DFT results

Crystal  System  Method  Remark  Mean ICOHP per H–O bond, added H with 1 O neighbours [eV]  ICOBI bond index of the H–O bonds, averaged over added H with O coordination number 1
HCl/hydroxylated Y2O3(111) (bixbyite, 2.1 HCl per nm² adsorbed on a surface with 3.1 bridging OH per nm²)  surface unit cell of 1.94 nm²  r2SCAN+rVV10  a rebuilt layer, which a real surface needn't reach; from a provisional projection  -9.36  0.82
clean (110) surface of rutile-phase GeO2 following HBr adsorption to a coverage of 8.4 molecules/nm²  surface unit cell of 1.07 nm²  r2SCAN+rVV10  a rebuilt layer, which a real surface needn't reach; from a provisional projection; sensitive to the slab's thickness  -9.14  0.74